We ran DFT-PBEsol on MgKBO<sub>3</sub> (P6<sub>3</sub>/mmc) and found that its energy of formation is -2.5 eV per atom.

When Ca<sub>2</sub>SrF<sub>6</sub> (I4/mmm) is calculated with DFT-PBE, the energy of formation is -3.9 eV per atom.

We ran DFT-PBEsol on B<sub>7</sub>N<sub>6</sub>P (I-4m2) and found that its energy of formation is -1.0 eV per atom.

Experiment gives CoSi2 (Fm-3m) a formation enthalpy of -24.6 kcal/mol, or -0.356 eV/atom (298 K). We ran DFT-PBE on CaF2-type CoSi<sub>2</sub> and found that its energy of formation is -0.5 eV per atom.